hexagonal germanium oxide (0001) surface, 7.7 Å thin film
functional: PBE
mean nearest-neighbour distance: 1.771 Å
extent of the slab's atomic coordinates along the surface normal: 5.628 Å
shortest nearest-neighbor distance: 1.741 Å

Au3Pd, (111) surface slab, roughly 9 Å in thickness, outermost Au sites occupied by Fe
functional: PBEsol
mean nearest-neighbour distance: 2.561 Å
height difference Δz between the highest and lowest atoms: 6.857 Å
shortest interatomic distance between a substituted site and the remainder of the film: 2.605 Å

FeNi, (110) surface slab, thickness ≈ 9 Å, indexed as {100} in the underlying cubic cell, Mn substituted for the outermost Fe
functional: PBEsol
mean nearest-neighbour distance: 2.445 Å
height difference Δz between the highest and lowest atoms: 7.346 Å
shortest interatomic distance between a substituted site and the remainder of the film: 2.496 Å

Hf2S [P63/mmc], (10-10) surface, 5.9 Å film
functional: PBE
mean nearest-neighbour distance: 2.542 Å
extent of the slab's atomic coordinates along the surface normal: 4.490 Å
shortest nearest-neighbor distance: 2.511 Å

orthorhombic LaInO3 [Pnma], (001) surface, 11.5 Å film
functional: PBE
mean nearest-neighbour distance: 2.213 Å
extent of the slab's atomic coordinates along the surface normal: 10.34 Å
shortest nearest-neighbor distance: 2.136 Å

hexagonal VHfN2 (11-20) surface [P-6m2], 7.3 Å thin film
functional: PBEsol
mean nearest-neighbour distance: 2.024 Å
extent of the slab's atomic coordinates along the surface normal: 6.020 Å
shortest nearest-neighbor distance: 1.900 Å

CuAl, (001) surface slab, ca. 13 Å thick, in the ordered crystal's own setting, outermost Cu sites occupied by Au
functional: PBE
mean nearest-neighbour distance: 2.538 Å
height difference Δz between the highest and lowest atoms: 11.97 Å
shortest interatomic distance between a substituted site and the remainder of the film: 2.569 Å

monoclinic MoWS4 [Cm], freestanding sheet, 2-layer
functional: r2SCAN+D3(BJ)
mean nearest-neighbour distance: 2.401 Å
height difference Δz between the highest and lowest atoms: 9.326 Å
average interlayer spacing: 6.205 Å

Fe3Ni2 [Immm], (001) surface, 20.0 Å film
functional: PBE
mean nearest-neighbour distance: 2.458 Å
extent of the slab's atomic coordinates along the surface normal: 18.56 Å
shortest nearest-neighbor distance: 2.416 Å

trigonal NiFe2 (0001) surface [P-3m1], 9.7 Å thin film
functional: PBEsol
mean nearest-neighbour distance: 2.357 Å
extent of the slab's atomic coordinates along the surface normal: 8.657 Å
shortest nearest-neighbor distance: 2.294 Å

orthorhombic strontium hafnate (SrHfO3) [Pnma], (100) slab, 5.8 Å thin film
functional: r2SCAN
mean nearest-neighbour distance: 2.075 Å
extent of the slab's atomic coordinates along the surface normal: 4.751 Å
shortest nearest-neighbor distance: 1.930 Å

MgPb [Pmma], (001) surface, 5.3 Å film
functional: PBEsol
mean nearest-neighbour distance: 3.167 Å
extent of the slab's atomic coordinates along the surface normal: 2.977 Å
shortest nearest-neighbor distance: 3.167 Å

trigonal Ga2PAs (11-20) surface [P3m1], 3.9 Å thin film
functional: PBEsol
mean nearest-neighbour distance: 2.326 Å
extent of the slab's atomic coordinates along the surface normal: 2.552 Å
shortest nearest-neighbor distance: 2.283 Å

In3Se2S [Cm], sheet, 2 layers
functional: PBE+D3(BJ)
mean nearest-neighbour distance: 2.603 Å
height difference Δz between the highest and lowest atoms: 13.68 Å
average interlayer spacing: 8.243 Å

CrB-type calcium monosilicide (001) surface [Cmcm], 5.8 Å thin film
functional: PBE
mean nearest-neighbour distance: 2.745 Å
extent of the slab's atomic coordinates along the surface normal: 4.173 Å
shortest nearest-neighbor distance: 2.375 Å

orthorhombic GaIn2P2As (100) surface [Imm2], 6.2 Å thin film
functional: PBE
mean nearest-neighbour distance: 2.461 Å
extent of the slab's atomic coordinates along the surface normal: 4.611 Å
shortest nearest-neighbor distance: 2.339 Å

rhombohedral NbTiCN (11-20) surface [R3m], 4.6 Å thin film
functional: PBEsol
mean nearest-neighbour distance: 2.079 Å
extent of the slab's atomic coordinates along the surface normal: 3.166 Å
shortest nearest-neighbor distance: 2.015 Å

FeB-type titanium monosilicide (001) surface, 12.5 Å thin film
functional: PBE
mean nearest-neighbour distance: 2.470 Å
extent of the slab's atomic coordinates along the surface normal: 11.69 Å
shortest nearest-neighbor distance: 2.383 Å

tetragonal Fe2SeTe [P4/nmm], freestanding sheet, 3-layer
functional: PBE+D3(BJ)
mean nearest-neighbour distance: 2.437 Å
height difference Δz between the highest and lowest atoms: 15.48 Å
average interlayer spacing: 6.007 Å

cubic zinc(II) oxide (ZnO) [F-43m], (110) slab, 9.7 Å thin film
functional: r2SCAN
mean nearest-neighbour distance: 1.927 Å
extent of the slab's atomic coordinates along the surface normal: 8.086 Å
shortest nearest-neighbor distance: 1.858 Å

monoclinic Al5In2 (100) surface [C2/m], 8.9 Å thin film
functional: LDA
mean nearest-neighbour distance: 2.800 Å
extent of the slab's atomic coordinates along the surface normal: 8.111 Å
shortest nearest-neighbor distance: 2.715 Å

GaAl2P3 [P3m1], (11-20) surface, 5.8 Å film
functional: PBEsol
mean nearest-neighbour distance: 2.339 Å
extent of the slab's atomic coordinates along the surface normal: 4.264 Å
shortest nearest-neighbor distance: 2.317 Å

rhombohedral Zr3Te2S (10-10) surface [R32], 9.2 Å thin film
functional: PBE
mean nearest-neighbour distance: 2.711 Å
extent of the slab's atomic coordinates along the surface normal: 8.315 Å
shortest nearest-neighbor distance: 2.484 Å

NbC [F-43m], (110) surface, 5.1 Å film
functional: PBEsol
mean nearest-neighbour distance: 2.025 Å
extent of the slab's atomic coordinates along the surface normal: 3.545 Å
shortest nearest-neighbor distance: 2.008 Å

trigonal platinum(IV) sulfide (PtS2) [P-3m1], freestanding sheet, 3-layer
functional: PBE+D3(BJ)
mean nearest-neighbour distance: 2.393 Å
height difference Δz between the highest and lowest atoms: 11.91 Å
average interlayer spacing: 4.727 Å

orthorhombic NiPdV (110) surface [Imm2], 6.5 Å thin film
functional: PBE
mean nearest-neighbour distance: 2.495 Å
extent of the slab's atomic coordinates along the surface normal: 4.357 Å
shortest nearest-neighbor distance: 2.440 Å

copper (Cu), (110) slab, 7.5 Å thin film
functional: PBEsol
mean nearest-neighbour distance: 2.458 Å
extent of the slab's atomic coordinates along the surface normal: 6.139 Å
shortest nearest-neighbor distance: 2.456 Å

rhombohedral InZnScO4 (11-20) surface [R3m], 6.8 Å thin film
functional: PBEsol
mean nearest-neighbour distance: 1.976 Å
extent of the slab's atomic coordinates along the surface normal: 5.276 Å
shortest nearest-neighbor distance: 1.886 Å

trigonal Cd2PI (11-20) surface [P3m1], 6.5 Å thin film
functional: PBEsol
mean nearest-neighbour distance: 2.557 Å
extent of the slab's atomic coordinates along the surface normal: 4.841 Å
shortest nearest-neighbor distance: 2.424 Å

tetragonal AlIn2NSb2 (100) surface [I-4m2], 6.2 Å thin film
functional: PBEsol
mean nearest-neighbour distance: 2.418 Å
extent of the slab's atomic coordinates along the surface normal: 5.170 Å
shortest nearest-neighbor distance: 2.116 Å

cadmium telluride (CdTe), (110) surface slab, roughly 14 Å in thickness, outermost Te sites occupied by Se
functional: PBEsol
mean nearest-neighbour distance: 2.699 Å
height difference Δz between the highest and lowest atoms: 11.39 Å
shortest interatomic distance between a substituted site and the remainder of the film: 2.614 Å

rhombohedral Zn3Cd2S3Se2 (11-20) surface [R3m], 3.9 Å thin film
functional: LDA
mean nearest-neighbour distance: 2.319 Å
extent of the slab's atomic coordinates along the surface normal: 2.480 Å
shortest nearest-neighbor distance: 2.216 Å